Computed values

formula & symmetry & system & method & valence band maximum below the vacuum level [eV] \\
\hline
monoclinic Ti2AlKO6 & C2/c & (010) surface, film 11.4 angstroms in thickness & HSE06 hybrid DFT & 6.48 \\